First-principles data

formula	case	functional	remark	Bader charge on Ir in the ground state [e]	q_Bader(Ir) with the core hole (hole charge included) [e]
Ir(111) with one fcc-bound O atom per four top-layer Ir atoms (2×2 periodicity)	surface Ir atom (bonded to 9 Ir, and to Br and Ti of the adsorbate; 1.2 Å below the adsorbate-free surface's top heavy atom) beside intact adsorbed TiBr4, 0.98 nm⁻² coverage	r²SCAN on r²SCAN+rVV10 geometries	at best metastable, as a reacted form is lower; a bond of the surface opens	-0.03	-0.18